crystal & symmetry & functional & E$_f$ [eV atom⁻¹] \\
\hline
Ca$_6$SnO$_8$ & #225 & HSE06 & -2.78 \\
GeSi$_2$O$_6$ & #5 & r2SCAN & -2.60 \\
InNb2O4F2 & I41/amd & r2SCAN & -2.53 \\
AuZn$_2$InSb$_8$ & #4 & r2SCAN & -0.06 \\